crystal & system & theory & remark & result \\
\hline
wurtzite AlN with Mg on 8.33% of the cation sites and Si on 8.33% of the cation sites & (0001) film at +1% biaxial strain, one quasi-random Al40Mg4Si4N48 cell, single domain & r2SCAN+rVV10 & not checked against measurements & stiffness coefficient C11 372 GPa; stiffness coefficient C12 122 GPa; stiffness coefficient C13 105 GPa; stiffness coefficient C33 334 GPa; stiffness coefficient C44 121 GPa \\
polar orthorhombic (Pca21) HfO$_{2}$ with Sr on 6.25% of the cation sites and compensating vacancies on 3.12% of the O sites & (001) film, +2% biaxial strain, Hf$_{30}$Sr$_{2}$O$_{62}$ SQS cell, single domain, axis 1 = long axis, axis 3 ∥ P (fluorite reference) & PBEsol & not checked against measurements & stiffness coefficient C11 234 GPa; stiffness coefficient C22 319 GPa; stiffness coefficient C33 318 GPa; stiffness coefficient C23 96 GPa; stiffness coefficient C13 71 GPa; stiffness coefficient C12 69 GPa \\
polar orthorhombic (Pca21) ZrO2 with Lu on 6.25% of the cation sites and Nb on 6.25% of the cation sites & stress-free, one quasi-random Zr28Lu2Nb2O64 cell, single domain, axis 1 the long one and 3 along the polarization as counted from fluorite & HSE06 & not checked against measurements & stiffness coefficient C11 330 GPa; stiffness coefficient C22 392 GPa; stiffness coefficient C33 387 GPa; stiffness coefficient C23 126 GPa; stiffness coefficient C13 93 GPa; stiffness coefficient C12 124 GPa \\
wurtzite GaN with B on 16.7% of the cation sites & (0001) film at -3% biaxial strain, one quasi-random Ga40B8N48 cell, single domain & r2SCAN+rVV10 & not checked against measurements & stiffness coefficient C11 471 GPa; stiffness coefficient C12 195 GPa; stiffness coefficient C13 116 GPa; stiffness coefficient C33 466 GPa; stiffness coefficient C44 104 GPa \\
polar orthorhombic (Pca21) Hf0.5Zr0.5O2 with Y on 6.25% of the cation sites and F on 3.12% of the anion sites & stress-free, one quasi-random Hf15Zr15Y2O62F2 cell, single domain, axis 1 the long one and 3 along the polarization as counted from fluorite & r2SCAN & not checked against measurements & stiffness coefficient C11 357 GPa; stiffness coefficient C22 389 GPa; stiffness coefficient C33 384 GPa; stiffness coefficient C23 128 GPa; stiffness coefficient C13 105 GPa; stiffness coefficient C12 138 GPa \\
wurtzite-type AlN with indium substituted on 33.3% of the cation sites & (0001) film, -1% epitaxial strain, one Al$_{32}$In$_{16}$N$_{48}$ SQS supercell, single-domain state & PBEsol & not checked against measurements & stiffness coefficient C11 320 GPa; stiffness coefficient C12 136 GPa; stiffness coefficient C13 104 GPa; stiffness coefficient C33 336 GPa; stiffness coefficient C44 79 GPa \\
wurtzite-type AlN with lanthanum substituted on 8.33% of the cation sites & (0001) film, -3% epitaxial strain, one Al$_{44}$La$_{4}$N$_{48}$ SQS supercell, single-domain state & LDA & not checked against measurements & stiffness coefficient C11 363 GPa; stiffness coefficient C12 178 GPa; stiffness coefficient C13 124 GPa; stiffness coefficient C33 389 GPa; stiffness coefficient C44 79 GPa \\
wurtzite-type GaN with scandium substituted on 8.33% of the cation sites & (0001) film, 0% epitaxial strain, one Ga$_{44}$Sc$_{4}$N$_{48}$ SQS supercell, single-domain state & LDA & not checked against measurements & stiffness coefficient C11 340 GPa; stiffness coefficient C12 141 GPa; stiffness coefficient C13 112 GPa; stiffness coefficient C33 357 GPa; stiffness coefficient C44 89 GPa \\
wurtzite-type AlN with scandium substituted on 25% of the cation sites & 0 GPa, Al$_{36}$Sc$_{12}$N$_{48}$ quasirandom supercell, single configuration, one polar domain & r2SCAN & - & stiffness coefficient C11 332 GPa; stiffness coefficient C12 146 GPa; stiffness coefficient C13 127 GPa; stiffness coefficient C33 251 GPa; stiffness coefficient C44 107 GPa \\
polar orthorhombic (Pca21) Hf$_{0.5}$Zr$_{0.5}$O$_{2}$ with Mg on 9.38% of the cation sites and compensating vacancies on 4.69% of the O sites & fully relaxed (zero stress), one Zr$_{15}$Hf$_{14}$Mg$_{3}$O$_{61}$ SQS realization, single ferroelectric domain, Voigt axes 1 ∥ long lattice vector and 3 ∥ P counted from fluorite & HSE06 & not checked against measurements & stiffness coefficient C11 306 GPa; stiffness coefficient C22 376 GPa; stiffness coefficient C33 375 GPa; stiffness coefficient C23 119 GPa; stiffness coefficient C13 91 GPa; stiffness coefficient C12 121 GPa \\
polar orthorhombic (Pca21) HfO$_{2}$ with La on 6.25% of the cation sites and compensating vacancies on 1.56% of the O sites & (001) film, +3% biaxial strain, Hf$_{30}$La$_{2}$O$_{63}$ SQS cell, single domain, axis 1 = long axis, axis 3 ∥ P (fluorite reference) & PBEsol & not checked against measurements & stiffness coefficient C11 21 GPa; stiffness coefficient C22 288 GPa; stiffness coefficient C33 289 GPa; stiffness coefficient C23 73 GPa; stiffness coefficient C13 -7 GPa; stiffness coefficient C12 -24 GPa \\
polar orthorhombic (Pca21) ZrO$_{2}$ with Be on 3.12% of the cation sites and compensating vacancies on 1.56% of the O sites & (001) film, +2% biaxial strain, Zr$_{31}$BeO$_{63}$ SQS cell, single domain, axis 1 = long axis, axis 3 ∥ P (fluorite reference) & r2SCAN+rVV10 & not checked against measurements & stiffness coefficient C11 233 GPa; stiffness coefficient C22 325 GPa; stiffness coefficient C33 302 GPa; stiffness coefficient C23 85 GPa; stiffness coefficient C13 66 GPa; stiffness coefficient C12 70 GPa \\
wurtzite GaN with 8.33% Zn and 4.17% Ta on the cation sublattice & 0 GPa, Ga$_{42}$Zn$_{4}$Ta$_{2}$N$_{48}$ quasirandom supercell, single configuration, one polar domain & LDA & not checked against measurements & stiffness coefficient C11 343 GPa; stiffness coefficient C12 137 GPa; stiffness coefficient C13 107 GPa; stiffness coefficient C33 374 GPa; stiffness coefficient C44 88 GPa \\
wurtzite AlN with Y on 16.7% of the cation sites, with the dopants filling whole columns along c & stress-free, Al40Y8N48 cell, single domain & r2SCAN & not checked against measurements & stiffness coefficient C11 321 GPa; stiffness coefficient C12 144 GPa; stiffness coefficient C13 109 GPa; stiffness coefficient C33 322 GPa; stiffness coefficient C44 101 GPa \\
polar orthorhombic (Pca21) ZrO2 with Lu on 6.25% of the cation sites and compensating vacancies on 1.56% of the O sites & (111) film at +2% biaxial strain, one quasi-random Zr30Lu2O63 cell, single domain, axis 1 the long one and 3 along the polarization as counted from fluorite & PBEsol & not checked against measurements & stiffness coefficient C11 285 GPa; stiffness coefficient C22 351 GPa; stiffness coefficient C33 353 GPa; stiffness coefficient C23 112 GPa; stiffness coefficient C13 83 GPa; stiffness coefficient C12 107 GPa \\
polar orthorhombic (Pca2_1) HfO$_{2}$, Ta on 12.5% of cation sites, compensating cation vacancies on 3.12% of cation sites & fully relaxed (zero stress), one Hf$_{27}$Ta$_{4}$O$_{64}$ SQS realization, single ferroelectric domain, Voigt axes 1 ∥ long lattice vector and 3 ∥ P counted from fluorite & r2SCAN & not checked against measurements & stiffness coefficient C11 349 GPa; stiffness coefficient C22 382 GPa; stiffness coefficient C33 381 GPa; stiffness coefficient C23 121 GPa; stiffness coefficient C13 97 GPa; stiffness coefficient C12 127 GPa \\
polar orthorhombic (Pca21) Hf$_{0.5}$Zr$_{0.5}$O$_{2}$ with Ca on 3.12% of the cation sites and compensating vacancies on 1.56% of the O sites & (001) film, -3% biaxial strain, Zr$_{16}$Hf$_{15}$CaO$_{63}$ SQS cell, single domain, axis 1 = long axis, axis 3 ∥ P (fluorite reference) & r2SCAN & not checked against measurements & stiffness coefficient C11 451 GPa; stiffness coefficient C22 391 GPa; stiffness coefficient C33 430 GPa; stiffness coefficient C23 160 GPa; stiffness coefficient C13 148 GPa; stiffness coefficient C12 215 GPa \\
Si,C-codoped wurtzite AlN with 8.33% of the cation sites occupied by Si and 8.33% of the anion sites by C & 0 GPa, Al$_{44}$Si$_{4}$C$_{4}$N$_{44}$ quasirandom supercell, single configuration, one polar domain & r2SCAN & not checked against measurements & stiffness coefficient C11 410 GPa; stiffness coefficient C12 136 GPa; stiffness coefficient C13 103 GPa; stiffness coefficient C33 382 GPa; stiffness coefficient C44 124 GPa \\
polar orthorhombic (Pca21) Hf0.5Zr0.5O2 with S on 3.12% of the anion sites & fully relaxed (zero stress), one Hf$_{16}$Zr$_{16}$O$_{62}$S$_{2}$ SQS realization, single ferroelectric domain, Voigt axes 1 ∥ long lattice vector and 3 ∥ P counted from fluorite & LDA & not checked against measurements & stiffness coefficient C11 401 GPa; stiffness coefficient C22 372 GPa; stiffness coefficient C33 350 GPa; stiffness coefficient C23 134 GPa; stiffness coefficient C13 126 GPa; stiffness coefficient C12 179 GPa \\
polar orthorhombic Hf$_{0.5}$Zr$_{0.5}$O$_{2}$ whose cation sites are 3.12% Al and 3.12% Sc, with 1.56% of the O sites vacant to compensate & fully relaxed (zero stress), one Hf$_{15}$Zr$_{15}$AlScO$_{63}$ SQS realization, single ferroelectric domain, Voigt axes 1 ∥ long lattice vector and 3 ∥ P counted from fluorite & HSE06 & not checked against measurements & stiffness coefficient C11 316 GPa; stiffness coefficient C22 397 GPa; stiffness coefficient C33 398 GPa; stiffness coefficient C23 128 GPa; stiffness coefficient C13 88 GPa; stiffness coefficient C12 122 GPa \\
wurtzite Al0.83Sc0.17N with Gd on 2.08% of the cation sites & stress-free, one quasi-random Al39Sc8GdN48 cell, single domain & r2SCAN+rVV10 & not checked against measurements & stiffness coefficient C11 340 GPa; stiffness coefficient C12 144 GPa; stiffness coefficient C13 126 GPa; stiffness coefficient C33 281 GPa; stiffness coefficient C44 103 GPa \\
w-GaN with 8.33% As on the anion sublattice & unstrained single-domain Ga$_{48}$N$_{44}$As$_{4}$ supercell & r2SCAN+rVV10 & not checked against measurements & stiffness coefficient C11 327 GPa; stiffness coefficient C12 123 GPa; stiffness coefficient C13 88 GPa; stiffness coefficient C33 367 GPa; stiffness coefficient C44 88 GPa \\
ferroelectric orthorhombic (Pca2_1) HfO$_{2}$ with 3.12% uncompensated oxygen vacancies (per O site) & Hf$_{32}$O$_{62}$ cell, single-domain (111) film at +2% equibiaxial strain, index 1 for the long axis and 3 for the direction of polarization with respect to fluorite & LDA & not checked against measurements & stiffness coefficient C11 367 GPa; stiffness coefficient C22 385 GPa; stiffness coefficient C33 363 GPa; stiffness coefficient C23 120 GPa; stiffness coefficient C13 107 GPa; stiffness coefficient C12 138 GPa \\
wurtzite ZnO with Mg on 66.7% of the cation sites & (0001) film at 0% biaxial strain, one quasi-random Mg32Zn16O48 cell, single domain & r2SCAN & not checked against measurements & stiffness coefficient C11 205 GPa; stiffness coefficient C12 111 GPa; stiffness coefficient C13 100 GPa; stiffness coefficient C33 167 GPa; stiffness coefficient C44 52 GPa \\
polar Pca2₁ phase of Hf$_{0.5}$Zr$_{0.5}$O$_{2}$ with 3.12 cat.% In and 3.12 cat.% Ta & fully relaxed (zero stress), one Hf$_{15}$Zr$_{15}$InTaO$_{64}$ SQS realization, single ferroelectric domain, Voigt axes 1 ∥ long lattice vector and 3 ∥ P counted from fluorite & r2SCAN & not checked against measurements & stiffness coefficient C11 355 GPa; stiffness coefficient C22 398 GPa; stiffness coefficient C33 390 GPa; stiffness coefficient C23 129 GPa; stiffness coefficient C13 102 GPa; stiffness coefficient C12 137 GPa \\
polar orthorhombic (Pca21) ZrO$_{2}$ with Sm on 12.5% of the cation sites and compensating vacancies on 3.12% of the O sites & fully relaxed (zero stress), one Zr$_{28}$Sm$_{4}$O$_{62}$ SQS realization, single ferroelectric domain, Voigt axes 1 ∥ long lattice vector and 3 ∥ P counted from fluorite & r2SCAN & not checked against measurements; a more distorted form of the stress-free polar phase is lower & stiffness coefficient C11 313 GPa; stiffness coefficient C22 353 GPa; stiffness coefficient C33 369 GPa; stiffness coefficient C23 133 GPa; stiffness coefficient C13 111 GPa; stiffness coefficient C12 130 GPa \\
wurtzite Al0.75Sc0.25N with B on 8.33% of the cation sites & (0001) film at -1% biaxial strain, one quasi-random Al32Sc12B4N48 cell, single domain & r2SCAN+rVV10 & not checked against measurements & stiffness coefficient C11 313 GPa; stiffness coefficient C12 148 GPa; stiffness coefficient C13 126 GPa; stiffness coefficient C33 269 GPa; stiffness coefficient C44 95 GPa \\
wurtzite GaN with 12.5% Li and 25% Hf on the cation sublattice & 0 GPa, Ga$_{30}$Hf$_{12}$Li$_{6}$N$_{48}$ quasirandom supercell, single configuration, one polar domain & LDA & not checked against measurements & stiffness coefficient C11 258 GPa; stiffness coefficient C12 126 GPa; stiffness coefficient C13 111 GPa; stiffness coefficient C33 169 GPa; stiffness coefficient C44 75 GPa \\
wurtzite AlN with 12.5% Mg and 12.5% Hf on the cation sublattice & 0 GPa, Al$_{36}$Mg$_{6}$Hf$_{6}$N$_{48}$ quasirandom supercell, single configuration, one polar domain & r2SCAN & not checked against measurements & stiffness coefficient C11 334 GPa; stiffness coefficient C12 140 GPa; stiffness coefficient C13 119 GPa; stiffness coefficient C33 248 GPa; stiffness coefficient C44 107 GPa \\
polar orthorhombic (Pca21) HfO2 with Sn on 6.25% of the cation sites & (001) film at -2% biaxial strain, one quasi-random Hf30Sn2O64 cell, single domain, axis 1 the long one and 3 along the polarization as counted from fluorite & r2SCAN+rVV10 & not checked against measurements & stiffness coefficient C11 473 GPa; stiffness coefficient C22 426 GPa; stiffness coefficient C33 437 GPa; stiffness coefficient C23 155 GPa; stiffness coefficient C13 142 GPa; stiffness coefficient C12 205 GPa \\
wurtzite-type AlN with gadolinium substituted on 33.3% of the cation sites & (0001) film, -2% epitaxial strain, one Al$_{32}$Gd$_{16}$N$_{48}$ SQS supercell, single-domain state & PBEsol & not checked against measurements & stiffness coefficient C11 237 GPa; stiffness coefficient C12 129 GPa; stiffness coefficient C13 124 GPa; stiffness coefficient C33 250 GPa; stiffness coefficient C44 50 GPa \\
wurtzite AlN with 6.25% Mg and 2.08% Mo on the cation sublattice & 0 GPa, Al$_{44}$Mg$_{3}$MoN$_{48}$ quasirandom supercell, single configuration, one polar domain & r2SCAN+rVV10 & not checked against measurements & stiffness coefficient C11 382 GPa; stiffness coefficient C12 138 GPa; stiffness coefficient C13 108 GPa; stiffness coefficient C33 337 GPa; stiffness coefficient C44 115 GPa \\